First-principles data

ordered AlP0.25As0.75(11-20) surface (#156), 6.0 Å thick layer by r²SCAN → computed band gap E_g 1.44 eV
ordered HfSe1.2Te0.8 (#8) by r2SCAN+D3(BJ) → average layer spacing d_avg 6.585 angstrom
YSiO (R-3m), neutral N interstitial, 24-atom cell, from the pure elements by DFT-LDA (remark: doubtful: it includes the strain energy of another functional's geometry) → ΔE_f -0.32 eV
ordered Si0.5Ge0.5C2N4 (#215) by TPSS → average volume per atom 22.5 Å^3/atom
C2NTi3 (#12) by r2SCAN+D3(BJ)-ATM+SOC → near-Fermi-level density of states (DOS, window half-width ≈ 0.4 eV) 0.252 states/eV per atom
BaMg (#123) by HSE12s → computed band gap E_g 0.00 eV
C4NZr5 (#12), neutral point defect V(C) (site 1 of 2), relative to the pure elements, supercell of 30 atoms by r²SCAN → ΔE_f 1.78 eV
AuSn4, (001) film, about 10 Å thick by GGA-PBEsol → near-Fermi-level density of states (DOS, window half-width ≈ 0.2 eV) 0.453 states/eV per atom